DFT results

Zn2PtO4 [P1] | derived from HSE06, and from the study of doping limits (r²SCAN, against HSE06's band edges) | Fermi energy range ΔEF between the two doping limits: 0.66 eV
NaMg2GaTe4 [Pc] | derived from HSE06, and from the study of doping limits (r²SCAN+rVV10, against HSE06's band edges) | Fermi energy range ΔEF between the two doping limits: 0.56 eV
KLiGe4Si2P6 [Pm] | derived from HSE06, and from the study of doping limits (r²SCAN, against HSE06's band edges) | Fermi energy range ΔEF between the two doping limits: 0.02 eV
MgAl2Te4 [Aem2] | derived from HSE06, and from the study of doping limits (r²SCAN+rVV10, against HSE06's band edges) | Fermi energy range ΔEF between the two doping limits: 0.95 eV
HgSc2HfS6 [C2/m] | derived from HSE06, and from the study of doping limits (r²SCAN, against HSE06's band edges) | Fermi energy range ΔEF between the two doping limits: 0.54 eV
Cu2SiTe2Se [Cmc2_1] | derived from HSE06, and from the study of doping limits (r²SCAN, against HSE06's band edges) | Fermi energy range ΔEF between the two doping limits: 1.07 eV
Li2ZnSe2 [P-4m2] | derived from HSE06, and from the study of doping limits (r²SCAN+rVV10, against HSE06's band edges) | Fermi energy range ΔEF between the two doping limits: 1.44 eV
ZnAl2SnP4 [I-4] | derived from HSE06, and from the study of doping limits (r²SCAN, against HSE06's band edges) | Fermi energy range ΔEF between the two doping limits: 1.02 eV
Ag3NbS4 [P-43m] | derived from HSE06, and from the study of doping limits (r²SCAN+rVV10, against HSE06's band edges) | Fermi energy range ΔEF between the two doping limits: 1.53 eV
Li3TaSe4 [P-43m] | derived from HSE06, and from the study of doping limits (r²SCAN+rVV10, against HSE06's band edges) | Fermi energy range ΔEF between the two doping limits: 1.50 eV
AgZn2GaS4 [I-42m] | derived from HSE06, and from the study of doping limits (r²SCAN, against HSE06's band edges) | Fermi energy range ΔEF between the two doping limits: 1.28 eV
ZnGaON [Pmn2_1] | derived from HSE06, and from the study of doping limits (r²SCAN, against HSE06's band edges) | Fermi energy range ΔEF between the two doping limits: 1.21 eV
Mg5InAl9Te20 [I-4] | derived from HSE06, and from the study of doping limits (r²SCAN+rVV10, against HSE06's band edges) | Fermi energy range ΔEF between the two doping limits: 0.93 eV
Li2AgMg2In3S8 [P-4] | derived from HSE06, and from the study of doping limits (r²SCAN, against HSE06's band edges) | Fermi energy range ΔEF between the two doping limits: 1.14 eV
rock salt zinc oxide [Fm-3m] | derived from HSE06, and from the study of doping limits (r²SCAN, against HSE06's band edges) | Fermi energy range ΔEF between the two doping limits: 2.46 eV
Mg5InGa6Al3Te20 [C2] | derived from HSE06, and from the study of doping limits (r²SCAN, against HSE06's band edges) | Fermi energy range ΔEF between the two doping limits: 0.78 eV